Computed values

r2SCAN-L run on ZnNbCu₄ (F4̄3m), fixed MgNbCu₄ cell finished: DOS near EF (about ±0.2 eV) = 0.879 states/eV per atom
LDA run on ScIrCoIn (F-43m) finished: DOS near EF (about ±0.2 eV) = 0.370 states/eV per atom, mean carrier speed at the Fermi energy = 3.121 10⁵ m/s
r2SCAN run on W3CrSi2C6 (P3m1) finished: net magnetization = 0.21 μB/atom
r2SCAN run on Sc2ZrZn (P4/mmm) finished: lowest zone-center optical phonon frequency (negative if imaginary) = 123.9 cm⁻¹
TM run on Ba₂ScSnO₆ (Fm3̄m) finished: calculated E_gap = 0.00 eV
r2SCAN run on MoAl (P4/mmm) finished: DOS near EF (about ±0.2 eV) = 0.592 states/eV per atom, mean carrier speed at the Fermi energy = 7.409 10⁵ m/s
HSE06 run on Pt₂PdCu₃ (P4/mmm) finished: E_f = -0.18 eV/atom
r2SCAN run on Sn2Si3Ge3 (Pm) finished: E_f = 0.09 eV/atom
BEEF-vdW run on 3R-molybdenum(IV) sulfide, uniaxial [112̄0] strain of +3% finished: lowest zone-center optical phonon frequency (negative if imaginary) = 267.8 cm⁻¹
HSE06 run on LiCu₂BiS₄ (I4̄2m), biaxial ε∥ = -1.5%, (001) plane (remark: doubtful) finished: calculated direct gap Eg,dir = 0.223 eV
SOGGA run on Pd₂AgSn₂ (P3̄m1) finished: E_f = -0.43 eV/atom
SG4 run on rubidium hexafluorotantalate(V) (Fm3̄m), uniaxial [001] strain of +1% (remark: without LO-TO splitting) finished: top zone-centre optical mode = 680 cm⁻¹
r2SCAN run on Ti₂MoPd (P4/mmm) finished: E_f = -0.44 eV/atom
PBEsol run on LaYRu4 (F-43m) finished: DOS near EF (about ±0.2 eV) = 1.302 states/eV per atom, intraband plasma frequency ωp (isotropic average) = 3.664 eV, ρ × λ (directional average) = 12.24 10⁻¹⁶ Ω m²
r2SCAN run on B8 barium monoxide, biaxial ε∥ = -2%, (101̄0) plane finished: strain energy = 7.497 meV atom⁻¹, avg. in-plane stress (+ = tension) = -2.777 GPa
r2SCAN run on BaPdZn₂Sn (Imm2), 2 GPa finished: lowest zone-center optical phonon frequency (negative if imaginary) = -40.15 cm⁻¹
MGGAC run on Al3BP2As2 (Pmm2) finished: directionally averaged hole effective mass (harmonic mean) = 0.379 m_e
evGW@r2SCAN run on LiBiS2 (R-3m), -1.5% biaxial strain in the (0001) plane finished: calculated E_gap = 2.32 eV
HSE06 run on Mg₃Cu₂In (P4/mmm) finished: average volume per atom = 18.2 Å3/atom
r2SCAN run on MgHf₃N (Pm3̄m) finished: volumetric mass density = 10.87 g cm⁻³, average nearest-neighbor distance = 2.405 angstrom, cell parameter a = 4.442 angstrom, average Hf-site bond length (2 nearest neighbors) = 2.221 angstrom
PET-OMAD-S (machine-learned potential) run on In₂SSe₂ (Imm2) finished: bulk modulus B0 = 23 GPa
r2SCAN run on Sc₄Ga₃Si₅ (Cm) finished: E_f = -0.46 eV/atom
PET-OMAD-S (machine-learned potential) run on Cu₂Ga₃ (P3̄m1) finished: E_f = -0.06 eV/atom
PET-OMat-S (machine-learned potential) run on Cu₂In₄SbPTe₄ (C222) finished: lowest zone-center optical phonon frequency (negative if imaginary) = 39.67 cm⁻¹